Simulation summary

As on the S site in Pb4SnSSe4 (space group R3m, No. 160) (sublattice concentration 1/4) was studied in r2SCAN+SOC (remark: doubtful: it includes the strain energy of another functional's geometry), where its substitutional energy equals 1.27 eV.

Within HSE06 hybrid DFT, O substituting for N in Ti4SiN2 (space group Cmcm) (1 in 12) is found to have a substitutional energy of -1.27 eV.

As on the N site in Ba4N2F (space group R-3m, No. 166) (sublattice concentration 1/8) was studied in SevenNet-0 (machine-learned potential), where its substitutional energy equals -0.33 eV.

Within r2SCAN+D3(BJ)-ATM, S on the O site in Zr3Al2O (space group P4_132, No. 213) (sublattice concentration 1/4) is found to have a substitutional energy of 2.45 eV.

Within HSE06 hybrid DFT, Bi on the Hg site in HgZnSe2 (space group I-42d, No. 122) (sublattice concentration 1/10) is found to have a substitutional energy of 1.69 eV.

Ti substituting for Hf in Hf2Ge (space group I4/mcm) (1 in 16) was studied in SevenNet-l3i5 (machine-learned potential), where its substitutional energy equals 0.25 eV.

Within PET-MAD-S 1.6 (machine-learned potential), Br substituting for Cl (site 2 of 2) in Fr2AsCl5 (space group I4mm) (1 in 20) is found to have a substitutional energy of 0.31 eV.

Nb on the Ta site (site 1 of 2) in Zr2Ta2MoC5 (space group Cm, No. 8) (sublattice concentration 1/6) was studied in PET-OMAD-S (machine-learned potential), where its substitutional energy equals 0.12 eV.

Sc on the Zr site in Mg3ZrCu4 (space group R-3m, No. 166) (sublattice concentration 1/4) was studied in rev-vdW-DF2 (remark: doubtful: it includes the strain energy of another functional's geometry), where its substitutional energy equals -0.33 eV.

P on the S site (site 5 of 7) in Ta2W2S7Te (space group P3m1, No. 156) (sublattice concentration 1/21) was studied in r2SCAN+D3(BJ)-ATM+SOC, where its substitutional energy equals 2.23 eV.

Re on the Si site in Mn5Si3-type Ti5Si3 (sublattice concentration 1/12) was studied in HSE06 hybrid DFT, where its substitutional energy equals 2.62 eV.

Within DFT (PBEsol), Ba on the Ca site in Ca2Rh4InGa3 (space group C222, No. 21) (sublattice concentration 1/6) is found to have a substitutional energy of 0.52 eV.

Cr substituting for Mo in V5MoFe2 (space group I4/mmm) (1 in 4) was studied in PET-OMat-S (machine-learned potential), where its substitutional energy equals -0.18 eV.

Ge on the C site in Ta3Al2C (space group P4_132, No. 213) (sublattice concentration 1/4) was studied in DFT (PBEsol), where its substitutional energy equals 3.18 eV.

Within PET-OMat-S (machine-learned potential), Yb substituting for Si in α-quartz SiO2 (space group P3221) (1 in 9) is found to have a substitutional energy of 1.18 eV.

Within DFT (PBEsol), Br substituting for Se (site 1 of 3) in Sc4SSe5 (space group C2/m) (1 in 15) (remark: doubtful: it relaxed to a cell whose proportions differ from the given one's by over 8%) is found to have a substitutional energy of -0.54 eV.

S on the Se site in CdI2-type HfSe2 (sublattice concentration 1/18) was studied in SevenNet-0+D3(BJ) (machine-learned potential), where its substitutional energy equals -0.49 eV.

B on the Ga site in β-GaS (space group P6_3/mmc, No. 194) (sublattice concentration 1/16) was studied in MACE-MPA-0+D3(BJ) (machine-learned potential), where its substitutional energy equals 1.73 eV.

Within r2SCAN meta-GGA, Si on the P site (next to 4 Ga) in InGa2P2Sb (space group Imm2, No. 44) (sublattice concentration 1/10) is found to have a substitutional energy of 1.11 eV.

B on the N site in cubic antiperovskite Ni3ZnN (sublattice concentration 1/8) was studied in MS-PBEl (remark: doubtful: it includes the strain energy of another functional's geometry), where its substitutional energy equals -0.05 eV.

Pb on the Si site in Zr6FeSi2 (space group P31m, No. 157) (sublattice concentration 1/6) was studied in rMS-RPBEl (remark: doubtful: it includes the strain energy of another functional's geometry), where its substitutional energy equals 1.18 eV.

In on the Cu site in Cu2O (space group Pn-3m, No. 224) (sublattice concentration 1/32) was studied in r2SCAN+rVV10, where its substitutional energy equals 0.16 eV.

Within r2SCAN meta-GGA, As on the Si site in Heusler MnCo2Si (sublattice concentration 1/8) is found to have a substitutional energy of 1.09 eV.

Ta on the W site in W2OF8 (space group C2/m, No. 12) (sublattice concentration 1/6) was studied in DFT-LDA, where its substitutional energy equals -3.67 eV.